Calculated properties

With HSE06 (relaxed in HSE06) + transition-state theory with r²SCAN prefactors, we obtain for H_i in a-InGaZnO$_4$ (168-atom model no. 8) (remark: a learned potential made the glass; the activation energy is too high, to judge by measurements; corrected for the glass's own relaxation) a log₁₀ D$_q$ (cm² s⁻¹), q = +1, at 100 °C of -18.9 and a log₁₀ D$_q$ (cm² s⁻¹), q = +1, at 200 °C of -15.3.

Calculations on H_i in a-Ga$_2$O$_3$ (180-atom model no. 5) with r²SCAN + transition-state theory (remark: a learned potential made the glass; the activation energy is too high, to judge by measurements) yield a log₁₀ D$_q$ (cm² s⁻¹), q = +1, at 100 °C of -19.0, a log₁₀ D$_q$ (cm² s⁻¹), q = +1, at 200 °C of -15.3 and a log₁₀ D$_q$ (cm² s⁻¹), q = +1, at 300 °C of -12.9.